gas-phase dissociation Ir(allyl)(CO) → Ir(CO) + allyl by r2SCAN-D4//ωB97X-D3(BJ) (remark: not checked against measurements) -> bond dissociation energy at 0 K 2.88 eV
gas-phase dissociation Hf(CF3)(OMe)3 → Hf(CF3)(OMe)2 + OCH3 by B2GP-PLYP-D3(BJ)//ωB97X-D3(BJ) (remark: not checked against measurements) -> bond dissociation energy at 0 K 5.54 eV
gas-phase dissociation ZrCl3(NEt2) → ZrCl3 + NEt2 by PBE0-D3(BJ)//ωB97X-D3(BJ) (remark: not checked against measurements) -> bond dissociation energy at 0 K 3.78 eV
the gas-phase dissociation SnF(NH2) → Sn(NH2) + F by r2SCAN-D4//ωB97X-D3(BJ) (remark: not checked against measurements) -> bond dissociation energy at 0 K 5.25 eV